According to harmonic transition-state theory on r2SCAN+rVV10//rev-vdW-DF2, the decomposition of chemisorbed or physisorbed Hf(NH₃)Br₃ to surface-bound Hf(NH₂)Br₃ and H on Hf/N-terminated HfN(100) (remark: the same calculation in rev-vdW-DF2 missed its lab check on barriers; the barrier may be too low, as DFT didn't follow the whole path) has a decadic logarithm of the forward rate coefficient in s⁻¹ at 200 °C of 10.9, a decadic logarithm of the forward rate coefficient in s⁻¹ at 300 °C of 11.1, a decadic logarithm of the forward rate coefficient in s⁻¹ at 400 °C of 11.3 and a common logarithm of the rate constant of the back reaction in s⁻¹ per site, at 300 °C and unit coverages of -6.4.
At the r2SCAN+rVV10 level, a gain peak (mostly the antisymmetric deformation of CH3 bonded to Al) in the infrared difference spectrum (after less before, reacting groups only, field normal to the surface, 20 cm-1 line width) of the step O-SiMe3* + AlMe3 → O-AlMe2* + SiMe4 (earlier: SiMe3(NMe2) binds at O-H and loses NMe2 as HNMe2) on OH-terminated α-Al₂O₃(0001) with 15.3 bridging OH nm⁻² (in-plane cell area of 1.4 nm²) (remark: not checked against measurements; the product may have lower forms) shows an infrared intensity per cell of a single line as high as the gain peak of 3.6 km/mol.
According to PBEsol on r2SCAN+rVV10 geometries, an MFM capacitor at V = 0 (film: Pca21 HfO₂ (001), both electrodes: Ti (0001)) (8 cation layers thick, hcp Ti strained to match the film, abrupt interfaces, single domain, polarization relative to cubic fluorite) (remark: not checked against measurements) has an out-of-plane electric field E_film (negative if opposed to the polarization P) of -1.2 MV/cm.
According to ωB97M-V//ωB97X-D3(BJ), the gas-phase dissociation P(OH)(OiPr)2⁻ (in loosely held pieces) → P(OH)(OiPr) + OiPr⁻ (remark: not checked against measurements) has a dissociation energy (T = 0 K) of 2.38 eV.
At the HISS + transition-state theory with a kT/h prefactor level, an As dangling bond (backed by two Ga) near the interface of Al2O3 on As-terminated GaAs(001) (0.7 Å into the GaAs from interface 1, the upper As-terminated (001) face of GaAs against Al2O3, total charge 0, reaction: As-H → bare As + H on a nearby anion) (remark: one path at one site in one model; not checked against measurements) shows a log10 kf (kf in s⁻¹, ZPE-corrected) at 125 °C of -5.5 and a log10 kf (kf in s⁻¹, ZPE-corrected) at 400 °C of 2.2.
At the r2SCAN meta-GGA level, HfO₂ (polar orthorhombic, Pca2_1) with Ca on 3.12% of cation sites and O-site vacancies of which 1.56% of O sites are compensating and 3.12% uncompensated (zero stress, one Hf₃₁CaO₆₁ SQS supercell, coherent switching path through the t-phase) (remark: not checked against measurements; probably an upper bound) shows a barrier height for polarization switching of 66.2 meV per formula unit.
According to HSE06 hybrid DFT, Hf on Si's site next to P on Si's site in β-Si3N4 [P63/m] (charge 0, spin 1/2, about C1 symmetry, nucleus: Si with 4 N at 1.66 to 1.74 Å, 3.05 Å from the atom with the most spin) (remark: this charge is never the stable one) has a Voronoi spin population of the atom of 0.010 electrons, a s-orbital spin population in the atom's PAW sphere of 0.004 electrons and a Np↑ − Np↓ in the atom's PAW sphere of 0.006 electrons.
At the HSE06-D3(BJ)//r2SCAN+rVV10 with a CCSD(T) cluster correction level, the etch step (*O)2SiF2 + HCl(g) → (*O)SiClF2 + *OH (HCl breaking the Si-O back bond; once the site has reacted with 1 HF) on a-SiO₂ surface at a coverage of 4.1 F nm⁻² (Si site, starting coordination 2 F (1.56, 1.57 Å) + 2 O (1.60, 1.60 Å), rupture of the 1.60 Å bond, lateral cell area 1.45 nm²) (remark: not checked against measurements; one patch of a glass that a learned potential made; one site of one small amorphous model; the surface is metastable, as it has a lower form) shows a reactant adsorption energy (negative if bound) of -0.25 eV and a ΔE (separated reactants → product) of 0.26 eV.
At the optB86b-vdW on r2SCAN geometries level, palladium replacing zirconium in zirconium nitride [Fm3̄m] (Δμi ≤ 0 and vacancy E_f ≥ 0 as the only bounds on the rich limits, no limits from other compounds) (remark: not checked against measurements) shows a solution energy of Pd under Zr-rich conditions, relative to bulk Pd of 4.22 eV and a solution energy of Pd under N-rich conditions, relative to bulk Pd of 1.40 eV.
At the optB88-vdW//rev-vdW-DF2 level, the reaction Ru(EtCp)(dmpd)* → Ru(EtCp)* + dmpd* on Ru(10-15) precovered with 5.9 NH per nm² (1.69 nm² cell, dmpd: 2,4-dimethylpentadienyl) (remark: the same calculation in rev-vdW-DF2 missed its lab check on clean surfaces' barriers; the layer rearranges into a higher form than its reference, and a lower one may exist; the search may have missed a lower arrangement of the layer; the clean surface was searched harder than the layer) shows a ΔETS relative to the clean surface (gas-phase reference for both) of 2.59 eV.
At the PBEsol on rescaled r2SCAN geometries level, a freestanding NW (wire axis ∥ [100], D = 0.46 nm) of niobium [Im3̄m] (3 atoms per unit cell) (remark: functionals differ widely on its moments) shows a DOS at EF of 1.29 states/(eV atom).
At the DD-RSH-CAM level, cadmium replacing hafnium in 1T-hafnium disulfide (remark: a further charge may be stable) shows a maximum stable charge state, q_max of 0.00 e and a lowest thermodynamically stable charge state of -2 e.
According to HSE06 on r2SCAN geometries, an O atom (bonded to 3 In; 2.98 Å from the defect) at interstitial H (charge +1; as a hydroxyl; nearest metals Zn at 2.4 Å, Zn at 2.5 Å, In at 2.6 Å, In at 2.7 Å and In at 2.7 Å) in amorphous In-Zn mixed oxide with a molar In-to-Zn ratio of 1:3 (remark: such values missed their lab check; a learned potential made the glass) has a ¹⁷O C_Q of 4.94 MHz.
According to rev-vdW-DF2, an ordered monolayer of the alcohol C18H38O (R-OH → RO* + H*, R = octadecyl, H* on a surface anion) on bare wurtzite ZnO(101̄0) (2.98 molecules per square nanometre, with 1 in the computational cell) (remark: this kind of calculation missed its lab check) has a monolayer thickness d between the uppermost atoms of the uncoated substrate and of the molecules, neglecting H of 13.1 Å.
At the r2SCAN meta-GGA level, substitutional Zr on the W site in amorphous W₆₄B₂₀N₁₆ (averaged over sites) (remark: a learned potential made the glass) shows a Bader partial charge of zirconium of 1.57 e, a V_Bader(Zr) of 12.0 Å^3, a μ(Zr) of 0 μB and a dNN of Zr of 2.16 Å.
At the G0W0@ωB97X-D3(BJ)//ωB97X-D3(BJ) level, gaseous TeOCl (name: chlorooxotellurium) (remark: not checked against measurements) shows an IE of occupied level 13, numbered from the top with degenerate levels merged of 28.7 eV and an IE of occupied level 14, numbered from the top with degenerate levels merged of 29.6 eV.